Calculated properties

With r2SCAN, we obtain for O substituting for As at the AlAs/GaAs(001) heterointerface (1.56×10¹⁴ atoms/cm²) (remark: a nearly equal site gives another shift) an E_seg (relative to bulk GaAs) of -1.02 eV, an E_seg (relative to bulk AlAs) of -0.03 eV, a dopant energy in bulk AlAs relative to bulk GaAs of -0.98 eV and a change in band lineup (AlAs minus GaAs) of 0.03 eV.

With r2SCAN+rVV10 with HSE06 band edges, we obtain for a trigonal TiTe2 (0001)/trigonal CaMg2N2 (0001) Schottky contact (remark: this method failed a lab check: a barrier's change between two metals on one substrate) an electron Schottky barrier of 2.84 eV and a hole Schottky barrier of 0.47 eV.

With a dielectric-dependent hybrid + SOC, we obtain for β-(InxGa1−x)2O3 (x = 0.125)/β-Al1.25In0.25Ga0.5O3, pseudomorphic on β-Ga2O3(001) a conduction band offset E_c(β-Al1.25In0.25Ga0.5O3) − E_c(β-In0.25Ga1.75O3) of 0.834 eV, a calculated E_g(β-In0.25Ga1.75O3) of 4.863 eV and a calculated E_g(β-Al1.25In0.25Ga0.5O3) of 5.923 eV.

With r2SCAN+rVV10, we obtain for P-3m1 Ta2C(01-11) on Fm-3m K2Te(111) (remark: this method failed a lab check: work of separation) an ideal work of separation of 0.51 J m-2.

Calculations on Zn0.5625Cd0.4375S0.9375Se0.0625/Zn0.625Cd0.375S0.8125Se0.1875, pseudomorphic on GaAs(001) with HSE06 + SOC yield a conduction band offset E_c(Zn0.625Cd0.375S0.8125Se0.1875) − E_c(Zn0.5625Cd0.4375S0.9375Se0.0625) of 0.038 eV, a valence band offset E_v(Zn0.5625Cd0.4375S0.9375Se0.0625) − E_v(Zn0.625Cd0.375S0.8125Se0.1875) of -0.097 eV, a calculated E_g(Zn0.5625Cd0.4375S0.9375Se0.0625) of 2.527 eV and a calculated E_g(Zn0.625Cd0.375S0.8125Se0.1875) of 2.468 eV.

With r2SCAN, we obtain for a Ta2Si/Si (111) stack, with Ga segregated at the interface an interfacial energy per unit area (γ_int) of 1.38 J m-2.

With r2SCAN+rVV10, we obtain for Pnma Ni2Si(100) on I41/a SrZnF4(112) a d_min (film–substrate) of 1.90 Å and an interface dipole of 0.50 eV.

With r2SCAN+rVV10, we obtain for Im-3m Ta(110) on Pm-3m TmTl(110) an ideal work of separation of 2.99 J m-2, a d_min (film–substrate) of 2.97 Å and a Φ(Ta) − Φ(TmTl) of 1.15 eV.

Calculations on AuCu3 on BP(110) with r2SCAN with HSE06 band edges (remark: this method failed its lab check) yield an electron Schottky barrier of 1.22 eV and a hole Schottky barrier of 0.73 eV.

Calculations on GaN covered by La0.8Al0.2O1.29N0.14 with r2SCAN with hybrid band edges (remark: a learned potential made the glass; this method failed a lab check: barrier for electrons) yield a conduction band offset (CBO, La0.8Al0.2O1.29N0.14 relative to GaN) of 1.671 eV.

With r2SCAN+rVV10, we obtain for PbFCl-type NdSF (001) on top of orthorhombic PbZrO3 (100) an ideal work of separation of 0.97 J m-2, a d_min (film–substrate) of 2.31 Å and an interface dipole of 0.88 eV.

Calculations on tetragonal Ag2BaGeS4 (001) on top of cubic RbCaF3 (100) with r2SCAN+rVV10 yield an ideal work of separation of 0.45 J m-2, a d_min (film–substrate) of 2.75 Å and an interface dipole of 2.19 eV.

With r2SCAN, we obtain for the ReTi/HfO2 interface (remark: a learned potential made the glass; this method failed a lab check: effective work function on HfO₂) an effective work function of the metal on the dielectric of 3.668 eV.

With r2SCAN+rVV10, we obtain for the Ni (111)/WO3 (010) interface (remark: this method failed a lab check: a work of adhesion's change between two substrates) an ideal work of separation of 0.93 J m-2, a work of adhesion (limited to the metal's work of cohesion) of 0.93 J m-2 and a Young's contact angle of 129 degrees.

With r2SCAN+rVV10, we obtain for a Pb (100) contact to 1L-PtSe2 a W_ad (unrelaxed) of 0.464 J m-2, a monolayer–substrate separation of 2.938 Å, a contact work function of 3.953 eV and a vacuum level (VL) shift due to the added sheet of 0.775 eV.

Calculations on amorphous Ho2O3 on Ge7Sn with r2SCAN (remark: a learned potential made the glass; this method failed its lab check) yield a density of the dielectric of 8.359 g/cm3 and a relative permittivity of the insulating film at optical frequencies of 3.783.

Calculations on trigonal La2O3 (0001) covered by cubic K2Se (111) with r2SCAN+rVV10 with HSE06 band edges yield a valence band offset E_v(K2Se) − E_v(La2O3) of 1.90 eV and a conduction band offset E_c(K2Se) − E_c(La2O3) of -0.42 eV.

Calculations on the TiN (001)/Mo-ended Mo2B (001) interface with r2SCAN+rVV10 yield an ideal work of separation of 3.14 J m-2, a work of adhesion (limited to the metal's work of cohesion) of 3.14 J m-2 and an equilibrium interfacial distance d_0 of 2.05 Å.

Calculations on the Ti (0001)/NaF (110) interface with r2SCAN+rVV10 (remark: this method failed a lab check: a work of adhesion's change between two substrates) yield an ideal work of separation of 1.36 J m-2, a work of adhesion (limited to the metal's work of cohesion) of 1.36 J m-2 and a Young's contact angle of 116 degrees.

With dielectric-dependent PBE0, we obtain for Si covered by Mg0.9Ge0.1O0.67N0.29 (remark: a learned potential made the glass; this method failed its lab check) a calculated electronic band gap of the insulating layer of 3.728 eV.

With r2SCAN with HSE06 band edges, we obtain for the Nb3Mg/SiO2 interface (remark: a learned potential made the glass; doubtful) a hole Schottky barrier of 5.906 eV.

With r2SCAN+rVV10, we obtain for monoclinic Ni3Sn4 (100) on top of A15 Nb3Au (100) an ideal work of separation of 3.41 J m-2, a d_min (film–substrate) of 2.43 Å and a Φ(Ni3Sn4) − Φ(Nb3Au) of 0.63 eV.

Calculations on the Ba (110)/Hf-ended HfB2 (0001) interface with r2SCAN+rVV10 yield an ideal work of separation of 1.87 J m-2, a work of adhesion (limited to the metal's work of cohesion) of 0.80 J m-2, a Young's contact angle of 0 degrees and an equilibrium interfacial distance d_0 of 3.17 Å.

Calculations on tetragonal Sr2ZnN2 (001) on top of cubic MgS (100) with r2SCAN+rVV10 yield an ideal work of separation of 0.98 J m-2, a d_min (film–substrate) of 2.65 Å and an interface dipole of -2.68 eV.

Calculations on TiCu on GaN(0001) with r2SCAN yield an interfacial energy per unit area (γ_int) of 0.44 J m-2.

With r2SCAN+rVV10, we obtain for the K (110)/PbWO4 (101) interface an equilibrium interfacial distance d_0 of 1.65 Å.

With r2SCAN+rVV10, we obtain for orthorhombic Si2N2O (110) on top of tetragonal SnO2 (100) an ideal work of separation of 2.05 J m-2, a d_min (film–substrate) of 1.66 Å and an interface dipole of -0.45 eV.

Calculations on the Ag (001)/BaO-ended BaZrO3 (001) interface with r2SCAN+rVV10 yield an equilibrium interfacial distance d_0 of 2.70 Å.

With r2SCAN+rVV10 with HSE06 band edges, we obtain for X1-La2SiO5 (010) covered by rhombohedral RbHoS2 (10-14) (remark: 4f levels left out) a valence band offset E_v(RbHoS2) − E_v(La2SiO5) of 1.97 eV and a conduction band offset E_c(RbHoS2) − E_c(La2SiO5) of -1.11 eV.

Calculations on a Ti3Ga/H-terminated diamond (111) stack with r2SCAN yield an interfacial energy per unit area (γ_int) of 0.80 J m-2.

With r2SCAN, we obtain for a CoSn2/In2AsP (001) stack an interfacial energy per unit area (γ_int) of 0.63 J m-2.

Calculations on WS2 on GaS with r2SCAN+rVV10 with HSE06 band edges yield a conduction band offset E_c(WS2) − E_c(GaS) of -0.288 eV.